{"compound": "In6P3As2Sb", "space_group": "P1", "system": "Te substituting for As, 1 in 6", "method": "r2SCAN", "remark": "doubtful", "substitution energy [eV]": 0.6}
{"compound": "tetragonal SrAu2Ag2 (100) surface", "space_group": "I4/mmm, tetragonal", "system": "8.3 Å thick", "method": "optB88-vdW", "remark": "doubtful: it includes the strain energy of another functional's geometry", "surface energy [J/m2]": 1.0}
{"compound": "triclinic W2NCl8", "space_group": "P-1, triclinic", "method": "r2SCAN", "density of states within about 0.4 eV of the Fermi level [states/eV per atom]": 0.484}
{"compound": "trigonal Ni2Ag2Cu2Al9", "space_group": "P3m1, trigonal", "system": "iron substituting for copper (site 2 of 2), 1-in-6 replacement", "method": "PBEsol", "substitution energy [eV]": -0.8}
{"compound": "orthorhombic Li2CuAgO4", "space_group": "Pmm2, orthorhombic", "method": "r2SCAN", "remark": "doubtful", "lattice constant c [Å]": 5.746}
{"compound": "tetragonal Mn5ZnGa2 (100) surface", "space_group": "I4/mmm, tetragonal", "system": "9.4 Å thick", "method": "r2SCAN", "remark": "doubtful", "work function [eV]": 4.1}
{"compound": "cinnabar-type cadmium(II) telluride", "space_group": "P3_121, trigonal", "system": "gold substituting for cadmium, 1-in-12 replacement", "method": "HSE06", "remark": "doubtful: it includes the strain energy of another functional's geometry", "substitution energy [eV]": 1.7}
{"compound": "trigonal Mn2ZnO6", "space_group": "P-31m, trigonal", "system": "neutral missing manganese atom, 27-atom simulation cell, with respect to the elemental phases", "method": "PBEsol", "formation energy [eV]": 7.2}